Calculated properties

Within B3LYP-D4/C-PCM with no outer waters, [TiO(C2H6O7P2)(H2O)3](aq) (distorted octahedral, singlet, ligand bound by 2 phosphoryl O, protonated at alcohol O and phosphoryl O ×2; ligand, in any protonation state: 1-hydroxyethane-1,1-diphosphonate) is found to have an O–H distance for the bond involving the most positive hydrogen atom of 0.971 angstrom, a vibrational zero-point energy of 489.9 kJ mol⁻¹ and a CN of Ti of 6.

An O vacancy (charge +1; the missing O was bonded to 1 In, 1 Ga and 2 Zn; nearest metals Zn at 1.9 Å, Ga at 2.0 Å, In at 2.5 Å, Zn at 2.9 Å and Ga at 3.7 Å) in InGaZnO4 (amorphous, quench rate = 3 K/ps) was studied in HSE (remark: not checked against measurements; a learned potential made the glass), where its energy of charge state q minus the mean energy of states q−1 and q+1 (q is never stable when positive) equals 0.87 eV.